DFT-PBE gives rhombohedral InNaS2 (R-3m) a cell parameter a of 3.850 angstrom, a cell length c of 20.11 angstrom, a mass density of 3.897 g/cm^3, a nearest-neighbor distance averaged over all atoms of 2.727 angstrom, a minimum first-shell distance around In of 2.665 angstrom and a maximum first-shell In–neighbour separation r_max of 2.665 angstrom. As measured, InNaS2 (R-3m) has a = 3.803, c = 19.89 Å (α-NaFeO2 type, X-ray diffraction).